First-principles data

rutile SnO2 (space group P42/mnm), Re on Sn's site, charge +2, spin 1/2, about D2h symmetry | PBEsol on HSE06 geometries | net unpaired spin on all oxygen atoms combined 0.25 electrons | net unpaired spin on all rhenium atoms combined 0.66 electrons | net unpaired spin on all tin atoms combined 0.09 electrons
baddeleyite (ZrO2), substitutional W on the Zr site (W(Zr)), charge +1, spin 1/2, about C1 symmetry | PBEsol on HSE06 geometries | net unpaired spin on all oxygen atoms combined 0.24 electrons | net unpaired spin on all tungsten atoms combined 0.68 electrons | net unpaired spin on all zirconium atoms combined 0.08 electrons